Calculated properties

According to ωB97X-D3(BJ), gaseous TaF5(PMe3)⁺ (doublet, in loosely held pieces, cation of: pentafluoro(trimethylphosphine)tantalum) has a Hirshfeld charge on Ta of 1.06 e, a minimum Hirshfeld charge on a single F atom of -0.24 e, a highest net charge on an individual fluorine atom from Hirshfeld population analysis of -0.17 e, a Ta Hirshfeld spin population of 0.00 and a Hirshfeld ρ_s per F atom of 0.00.